- BaCaMg2Ge2 (space group P-3m1): r2SCAN meta-GGA magnitude of CQ(Ca) 0.250 MHz, highest nuclear quadrupole resonance frequency of calcium 0.054 MHz, electric field gradient (EFG) Vzz at magnesium nuclei 1.92 ×10²¹ V/m², asymmetry parameter of the electric field gradient at Mg 0.00, magnitude of CQ(Mg) 9.23 MHz, highest nuclear quadrupole resonance frequency of magnesium 2.77 MHz
- AgMn2Cl8 (space group P-1): r2SCAN+U+rVV10 hull distance 45 meV atom⁻¹, density 3.20 g/cc
- Gd3AlVS7 (space group P63): r2SCAN meta-GGA formation energy -2.0 eV per atom
- ScTiGa (space group P4/nmm): r2SCAN meta-GGA volume-normalized absorption cross section of a small nanosphere in water (400–700 nm) 20 μm²/μm³, volume-normalized absorption cross section of a small nanosphere in water (700–1350 nm) 4.6 μm²/μm³
- Nb2Mo8Mn (space group C2/m): r2SCAN meta-GGA formation energy 0.0 eV per atom
- YNbB4 (space group P6/mmm): r2SCAN meta-GGA formation energy -0.8 eV per atom
- CsCoRuP2 (space group I-4m2): r2SCAN meta-GGA minimum Co–P interatomic distance 2.26 Å, minimum Ru–P interatomic distance 2.26 Å, minimum Cs–P interatomic distance 3.65 Å
- B33 ZrAl: r2SCAN meta-GGA real part of the dielectric function at 633 nm 2.7, ε2 at 633 nm 16
- Ba2Mg3AgSn4 (space group P-4m2): r2SCAN meta-GGA minimum Mg–Sn interatomic distance 2.82 Å, minimum Ag–Sn interatomic distance 2.90 Å, minimum Ba–Sn interatomic distance 3.70 Å
- C22H18N4O6 (space group P-1): r2SCAN+rVV10 average Bader charge of C 0.30 e, average Bader charge of H 0.22 e, average Bader charge of O -1.10 e, average Bader charge of N -0.98 e
- C8H2O3Cl2 (space group C2/c): r2SCAN+rVV10 shifted to the HSE06 gap refractive index extrapolated to infinite wavelength 1.89, electronic contribution to the dielectric constant 3.58, n(589 nm) 1.97, birefringence in the long-wavelength limit 0.585, birefringence Δn at 589 nm 0.689, V-number 13
- Na2PdP2O7 (space group C2/c): r2SCAN shifted to the HSE06 gap refractive index extrapolated to infinite wavelength 1.68, electronic contribution to the dielectric constant 2.81, n(589 nm) 1.70, birefringence in the long-wavelength limit 0.050, birefringence Δn at 589 nm 0.056, V-number 36
- V6Mo5Al (space group Immm): r2SCAN meta-GGA real part of the dielectric function at 633 nm -4.7, ε2 at 633 nm 30
- Ca2Rh4GeSb3 (space group P-4m2): r2SCAN meta-GGA reflectivity for light of wavelength 450 nm 40 %, reflectivity for light of wavelength 550 nm 47 %, reflectivity for light of wavelength 633 nm 58 %, reflectivity for light of wavelength 650 nm 59 %
- Sc2IrIn (space group P4/mmm): r2SCAN meta-GGA formation energy -0.8 eV per atom
- Sr2AuP (space group R3m): r2SCAN+rVV10 shifted to the HSE06 gap calculated E_onset − Eg 0.16 eV, photon energy at which the direct absorption coefficient reaches 10 μm⁻¹ 1.59 eV, absorption coefficient at 589 nm from direct transitions 14 per μm, η_max of an ideal 0.5 μm thick solar cell (direct transitions only) 24.1 %
- CaCoSn2 (space group Cmcm), tin-119 Mössbauer spectra: r2SCAN meta-GGA Sn IS vs. CaSnO3 or SnO2 1.88 mm/s, quadrupole splitting (QS) at the Sn site -1.25 mm/s, electric field gradient (EFG) Vzz at tin nuclei 14.9 ×10²¹ V/m², asymmetry parameter of the electric field gradient at Sn 0.29
- SrRh2Ga5 (space group Immm): r2SCAN meta-GGA second-order elastic constant C11 99.4 GPa, second-order elastic constant C12 62.5 GPa, second-order elastic constant C13 47.5 GPa, second-order elastic constant C22 123 GPa, second-order elastic constant C23 66.0 GPa, second-order elastic constant C33 126 GPa
- Co5ZnGa4 (space group P4/mmm): r2SCAN meta-GGA electron occupation of the 4p subshell per gallium atom 2.4, centroid of the occupied Ga 4p PDOS (EF = 0) -4.62 eV
- Zr2CoNi6 (space group C2/m): r2SCAN meta-GGA bulk modulus 189 GPa
- K2CuNiO4 (space group Fdd2): r2SCAN+U electron occupation of the 2p subshell per oxygen atom 5.0, barycentre of the filled part of the O 2p band referenced to the valence band edge Ev -2.44 eV
- BaYb2Mo4O16 (space group C2/c): r2SCAN meta-GGA electric field gradient (EFG) Vzz at barium nuclei -14.4 ×10²¹ V/m², asymmetry parameter of the electric field gradient at Ba 0.65, magnitude of CQ(Ba) 82.2 MHz, highest nuclear quadrupole resonance frequency of barium 43.9 MHz
- CsBe2PuF8 (space group R32): r2SCAN meta-GGA VB1–VB2 splitting in the spin channel of the VBM 0.21 eV
- C18H10Cr2O6 (space group P21/c): r2SCAN+rVV10 electron occupation of the 3d subshell per chromium atom 5.2, barycentre of the filled part of the Cr 3d band referenced to the valence band edge Ev -1.40 eV, electron occupation of the 1s subshell per hydrogen atom 0.7, barycentre of the filled part of the H 1s band referenced to the valence band edge Ev -6.73 eV, electron occupation of the 2p subshell per carbon atom 2.6, barycentre of the filled part of the C 2p band referenced to the valence band edge Ev -5.64 eV